Calculated properties

1. SiBr4 [C2/c]: mBEEF (remark: doubtful) harmonic mean of the directional hole effective masses 5.280 m_0
2. C₇H₈N₄Te [P2₁, no. 4]: rMGGAC harmonic mean of the directional hole effective masses 4.581 m_0
3. scheelite NbYO₄, biaxially strained by -1% in the (001) plane: mBJ (remark: doubtful) harmonic mean of the directional hole effective masses 2.381 m_0
4. Zn₃Be₂S₃Te₂ [R3m, no. 160], +3.6% [0001]/[11̄00] shear strain: r²SCAN harmonic mean of the directional hole effective masses 0.320 m_0, strain energy Es 2.473 meV/atom, shear stress σs 1.052 GPa
5. KBa2O6I [R-3]: vdW-DF-cx (remark: doubtful: the cell's symmetry or starting geometry may have kept it from a lower structure) harmonic mean of the directional hole effective masses 2.574 m_0
6. β-PbO [Pbcm, no. 57], uniaxial [001] strain of -0.8%: rev-vdW-DF2 harmonic mean of the directional hole effective masses 2.368 m_0, strain energy Es 0.300 meV/atom, uniaxial stress (tension positive) -0.624 GPa
7. thortveitite (Sc₂Si₂O₇) [C2/m, no. 12], under 10 GPa: r²SCAN harmonic mean of the directional hole effective masses 2.568 m_0
8. Mg₃Sb₂O₈ [Cmce, no. 64]: r²SCAN (remark: doubtful) harmonic mean of the directional hole effective masses 2.397 m_0
9. Zn₂Mg₂SSe₃ [R3m, no. 160], at the lattice parameters of Cd₂Zn₂SSe₃: optB88-vdW harmonic mean of the directional hole effective masses 0.404 m_0
10. MnLaSbO₆ [P312, no. 149]: HSE (remark: doubtful) harmonic mean of the directional hole effective masses 3.036 m_0
11. CsBrF₆ [R3̄m, no. 166]: rSCAN (remark: doubtful) harmonic mean of the directional hole effective masses 7.103 m_0
12. C₁₂H₁₀Cl₂HgN₂O₄ [P1̄, no. 2]: r2SCAN+D3(BJ) (remark: doubtful) harmonic mean of the directional hole effective masses 2.055 m_0
13. ZnHgCd₂S₄ [Pm, no. 6], +3% biaxial strain parallel to (001), zero out-of-plane strain: GGA-PBEsol harmonic mean of the directional hole effective masses 0.268 m_0, strain energy Es 16.69 meV/atom, average in-plane stress (tensile positive) 3.788 GPa
14. AuS₂TaO₇ [Cmcm, no. 63]: r2SCAN+D3(BJ) (remark: doubtful) harmonic mean of the directional hole effective masses 5.916 m_0
15. Pb₂Mg₂SSe₃ [P3m1, no. 156]: LDA harmonic mean of the directional hole effective masses 0.874 m_0
16. C₃BrN [P2₁/m, no. 11], under 4 GPa: r2SCAN+D3(BJ) (remark: doubtful) harmonic mean of the directional hole effective masses 1.002 m_0
17. Bi₂NiRuTi₂ [I4̄2d, no. 122], +1.6% biaxial strain parallel to (001), zero out-of-plane strain: r2SCAN+SOC harmonic mean of the directional hole effective masses 0.693 m_0, strain energy Es 8.762 meV/atom, average in-plane stress (tensile positive) 4.367 GPa
18. Ga₃In₂P₅ [Cm, no. 8], uniaxial [010] strain of -2.4%: r²SCAN harmonic mean of the directional hole effective masses 0.224 m_0, strain energy Es 5.161 meV/atom, uniaxial stress (tension positive) -3.062 GPa
19. tetragonal VLaO₄ [I4₁/amd, no. 141]: GGA-PBEsol (remark: doubtful) harmonic mean of the directional hole effective masses 1.492 m_0
20. Ga₂LiPSe₂ [I4̄m2, no. 119]: r²SCAN harmonic mean of the directional hole effective masses 0.455 m_0, median of the optical transition energies 5.478 eV
21. TiAlNaSe₄ [I4̄, no. 82]: SCAN (remark: doubtful) harmonic mean of the directional hole effective masses 1.746 m_0
22. W₃S₂Se₄ [P3m1, no. 156]: HLE16 harmonic mean of the directional hole effective masses 0.819 m_0
23. Zn₃HgS₂Se₂ [R3m, no. 160]: mBJ harmonic mean of the directional hole effective masses 0.503 m_0
24. C₂Cl₄N₃P [Cmcm, no. 63], uniaxial [001] strain of -1%: LDA (remark: doubtful) harmonic mean of the directional hole effective masses 2.222 m_0